Crystal; Symmetry; Theory; Formation energy [eV per atom]
Fe5Pd; P4/mmm; r2SCAN; -0.04
TiNbCrMnNi; P4mm, tetragonal; r2SCAN; -0.11
Al2RhO5; P4/mmm, tetragonal; r2SCAN; -2.14
Ta2NbO8; P2, monoclinic; r2SCAN; -2.85